{"formula": "h-BN-like ZnO with 16.7% Cd substitution on the cation sublattice, layers constrained to be planar", "case": "stress-free, one quasi-random Zn40Cd8O48 cell", "xc": "DFT (r2SCAN)", "remark": "not checked against measurements", "a-axis lattice constant [Å]": 3.483, "cell parameter c [Å]": 4.552}